Calculations on the reaction [C6H6N]* + MoCl5 → Cl* + [C6H6N]MoCl4 at a full inhibitor layer of aniline (bound by aniline + OH* → C6H6N* + H2O; 4.2 per nm²) on OH-terminated amorphous HfO2 (6.7 OH nm⁻²) (1.19 nm² supercell) with optB88-vdW//r2SCAN+rVV10 (remark: not checked against measurements; from a constrained structure, not a true saddle; one patch of a glass that a learned potential made) yield a transition-state energy (relative to the separated reactants) of 0.20 eV.